Compound	Case	Method	Result
gaseous Al(Me-amd)(C2H5)2	Me-amd: N,N'-dimethylacetamidinate	PBE0-D3(BJ)	dipole moment μ 3.61 D; E$_{HOMO}$ -6.23 eV; calculated HOMO/LUMO gap, ΔE(H-L) 5.81 eV; zero-point vibration energy 684.8 kJ mol⁻¹; S° at 298 K 538 J/(mol K)
isolated neutral Sb–Pt atom pair	positive sign corresponds to δ+ on Pt, lowest electronic state obtained	scalar-relativistic r²SCAN	dipole moment at a separation of 0.4 Å 0.61 D; dipole moment at a separation of 0.45 Å -0.36 D; dipole moment at a separation of 0.5 Å 1.79 D; dipole moment at a separation of 0.6 Å -1.94 D; dipole moment at a separation of 0.7 Å -2.73 D; dipole moment at a separation of 0.8 Å -2.88 D